Simulation summary

conversion of star-type C4* to CCC* by loss of C* on the aluminum-terminated (110) face of Al$_3$Ta, star-C4: three bare carbon atoms around a fourth | rev-vdW-DF2 (remark: not checked against measurements) | reaction energy (each species adsorbed separately) -0.41 eV
decomposition of adsorbed Ru(PF$_2$)$_2$(PF$_3$)$_2$ to adsorbed Ru(PF$_2$)(PF$_3$)$_2$ and adsorbed PF$_2$ on the Ru(0001) surface | rev-vdW-DF2 (remark: this method puts whole depositions too far uphill) | reaction energy (each species adsorbed separately) 0.17 eV
CH$_4$* dissociation to CH$_3$* and H* on C54-phase TiSi$_2$(131) with mixed Si/Ti termination (indexed with a < b < c) | RPBE//rev-vdW-DF2 (remark: not checked against measurements) | reaction energy (each species adsorbed separately) 0.51 eV
non-crystalline SiO$_2$ carrying 4.1 Si-CH$_3$ moieties per nm², etch step (*O)3Si(CH3) + HCl(g) → (*O)2SiCl(CH3) + *OH (HCl breaking the Si-O back bond), at the silicon atom originally bound to oxygen at 1.61, 1.64 and 1.66 Å and to carbon at 1.84 Å, with the 1.66 Å bond being cleaved, 1.45 nm² slab model | rev-vdW-DF2//r2SCAN+rVV10 (remark: not checked against measurements; may include the release of crowding strain; one patch of a glass that a learned potential made; one site of one small amorphous model) | reaction energy (from the separated reactants to the product) -1.04 eV
HfO$_2$($\bar{1}$11) (monoclinic, chlorinated surface, 9.2 Cl/nm²), ligand transfer Cl* + Sn(acac)2 → acac* + SnCl(acac), which hands acac to a top Hf atom (originally bonded to 4 O and 3 Cl), lateral cell area of 1.31 nm² | RPBE//r2SCAN+rVV10 (remark: not checked against measurements; a far lower form of the product probably exists; includes the strain of a crowded layer) | reaction energy (from the separated reactants to the separated products) 0.34 eV | reaction energy (from the separated reactants to the adsorbed products, before desorption) 0.60 eV | desorption energy of the gaseous product -0.26 eV
pristine Co(0001), reaction [C5H7O2]* + HfCl4 → Cl* + [C5H7O2]HfCl3* at a full inhibitor layer of acetylacetone (enol) (bound by Hacac → C5H7O2* + ½ H2; 2.7 per nm²), lateral cell area: 1.47 nm² | r2SCAN+rVV10 (remark: not checked against measurements) | reaction energy (from the separated reactants to the adsorbed products) -1.12 eV
1,3-cyclohexadiene dissociation (C6H8* → cyclo-CH$_2$CHCHCHCHCH* + H*) on Mo(111), chd: 1,3-cyclohexadiene | rev-vdW-DF2 (remark: not checked against measurements) | reaction energy (each species adsorbed separately) -0.18 eV
otherwise H-covered Si(001)-2×1, with its top two layers of Ge, reaction Cl* + H* → HCl(g) (recombinative desorption; both atoms leave one Ge atom) with both atoms from the first of two neighbouring top atoms that aren't dimerised (GeH-Cl and GeH-H), 2.36 nm² cell | HSE06-D3(BJ)//r2SCAN+rVV10 (remark: not checked against measurements) | reaction energy (to the separated products) 1.42 eV | reaction energy (to the adsorbed products, before desorption) 1.18 eV | desorption energy of the gaseous product 0.25 eV
the reaction SiH2Cl* → SiH2* + Cl* on Si-terminated NbSi2(10-12) | RPBE//rev-vdW-DF2 (remark: not checked against measurements) | reaction energy (each species adsorbed separately) -0.47 eV
bare W(110), reaction HfCp(NMe2)3 → Hf(C5H5)(NMe2)2* + NMe2* (HfCp(NMe2)3 = (cyclopentadienyl)tris(dimethylamido)hafnium) at a full inhibitor layer of benzotriazole (bound by benzotriazole → C6H5N3*; 2.0 per nm²), 1.48 nm² cell | r2SCAN+rVV10 (remark: not checked against measurements) | reaction energy (from the separated reactants to the adsorbed products) 0.41 eV
(111) surface of platinum carrying 3.7 F per nm² on the terrace, etch step *PtF4 + *F → PtF5(g) (the Pt is an adatom, and takes F from the terrace), lateral cell area of 1.07 nm² | RPBE//r2SCAN+rVV10 (remark: not checked against measurements; other bonds change too) | reaction energy (to the adsorbed products, before desorption) 0.04 eV
CHCCCH$_2$CHCO(a) → CHCCCH$_2$CHC(a) + O(a) on the Rh(211) facet | optB88-vdW//rev-vdW-DF2 (remark: not checked against measurements) | reaction energy (each species adsorbed separately) -0.37 eV